Computed values

Sc2SnSe5 in P-6m2
functional: r2SCAN+rVV10
crystallographic density D_x: 4.97 g/cm3
E_compound − E_competing phases: 157 meV atom⁻¹
E_coh per atom: 4.42 eV/atom

Co2Zr2TaN5 in C2/m, monoclinic
functional: DFT (r2SCAN)
V/N: 11.1 Å³ per atom

AgPt2S3 in C2/m, monoclinic
functional: GW (G0W0@r2SCAN)
computed band-gap energy: 0.50 eV

bismuth vanadium tetraoxide in C2221, orthorhombic
functional: DFT (r2SCAN)
shear modulus of elasticity: 27 GPa
elastic modulus: 67 GPa

AgZn2InSe4 in P3m1, trigonal
functional: HSEsol
computed direct gap E_g^dir: 1.40 eV
crystallographic density D_x: 5.99 g/cm3
E_compound − E_competing phases: 46 meV atom⁻¹

Rb4Pd2O(AsO4)2 in P42/m, tetragonal
functional: vdW-DF-cx
heat of formation: -1.36 eV/atom

barium zirconium trisulfide in Cmcm, orthorhombic
functional: DFT (r2SCAN)
V/N: 24.6 Å³ per atom

BiSbF in P1, triclinic
functional: r2SCAN+rVV10
crystallographic density D_x: 7.98 g/cm3
E_compound − E_competing phases: 52 meV atom⁻¹
E_coh per atom: 3.22 eV/atom
total DOS at the Fermi energy: 0.13 per eV per atom